Computed values

Be4ZnSe5 (R3m) by TASK => mh* (harmonic average over directions) 0.505 mₑ
CsRbLi2Hg2S4 (Cmm2) by vdW-DF3-opt2 (remark: doubtful) => mh* (harmonic average over directions) 1.325 mₑ